Calculated properties

β-CSi, vacancy–O defect pair (VSi–OC), 3C polytype, charge 0, spin 1, about C3v symmetry, nucleus: Si with 4 C at 1.83 to 1.91 Å, 1.83 Å from the atom with the most spin, mean of 3 alike / PBEsol on HSE06 geometries / spin density integrated over the atom's Voronoi cell: 0.008 electrons